Within LAK on r²SCAN geometries, an O atom (bonded to 4 In; 3.43 Å from the defect) at interstitial H (charge -1; as H on metal; nearest metals In at 1.8 Å, In at 1.9 Å, In at 2.6 Å, Zn at 3.2 Å and In at 3.6 Å) in amorphous InGaZnO4 (cooled at 270 K/ps) (remark: such values missed their lab check; a learned potential made the glass; usually not the lowest form at this charge) is found to have a ¹⁷O quadrupolar coupling constant C_Q of -1.39 MHz.